{"formula": "atomic oxygen adsorbed on ruthenium (10-15) with oxygen preadsorbed at 8.9 atoms/nm²", "case": "surface cell area 1.69 nm²", "xc": "rev-vdW-DF2", "remark": "the layer rearranges into a lower form than its reference; the search may have missed a lower arrangement of the layer", "shortest bond from adsorbate O to surface Ru [Å]": 1.97}